crystal & theory & remark & result \\
\hline
4H-SiC/amorphous Sr0.6Si0.4O1.4 interface & r2SCAN meta-GGA & a learned potential made the glass & gate insulator density ρ_ins 3.688 g/cm3; electronic contribution to the insulator's dielectric constant 2.688 \\
Si(111)–Zr2Pd interface & r2SCAN with HSE06 band edges & this method failed its lab check & n-type Schottky barrier height 0.29 eV; p-type Schottky barrier height 0.83 eV \\
4H-SiC/amorphous Nb0.8P0.2O2.5 interface & r2SCAN with hybrid band edges & a learned potential made the glass; this method failed a lab check: barrier for electrons & conduction-edge offset (barrier for electrons) 0.24 eV \\
NaF(110)–TiN(001) interface & r2SCAN+rVV10 & - & interface distance d_int 2.19 angstrom \\